Calculations on MgAs2 in I4122 with PBEsol yield an orientationally averaged effective hole mass (harmonic average) of 0.243 mₑ, a Voigt–Reuss–Hill shear modulus of 16.30 GPa, a VRH Young's modulus of 43.20 GPa, a C11 of 46.33 GPa and a C12 of 37.25 GPa. With PBEsol, we obtain for Mg2AsN3 in Cmc21 an orientationally averaged effective hole mass (harmonic average) of 1.288 mₑ, a Voigt–Reuss–Hill shear modulus of 70.47 GPa, a VRH Young's modulus of 180.1 GPa, a VRH Poisson's ratio of 0.278, an aggregate compressional wave velocity V_P of 7.754 km s⁻¹ and a shear sound speed (polycrystalline) of 4.301 km s⁻¹. With HLE17, we obtain for AgGa2PSe2 in I-4m2 (remark: doubtful) an orientationally averaged effective hole mass (harmonic average) of 0.354 mₑ. Calculations on Na2TeBr4I2 in I4/m with HSE06 (remark: doubtful) yield an orientationally averaged effective hole mass (harmonic average) of 0.283 mₑ. Calculations on ordered ZnTe0.25S0.75 in Pm with OFR2 yield an orientationally averaged effective hole mass (harmonic average) of 0.350 mₑ. With r²SCAN+D3(BJ), we obtain for AsSeI in P21/m (remark: doubtful) an orientationally averaged effective hole mass (harmonic average) of 0.758 mₑ. With r²SCAN+SOC, we obtain for MgCu2SiSe4 in I-42m an orientationally averaged effective hole mass (harmonic average) of 0.419 mₑ. With WC, we obtain for RbK2TlBr4 in P2/m (remark: doubtful) an orientationally averaged effective hole mass (harmonic average) of 1.671 mₑ.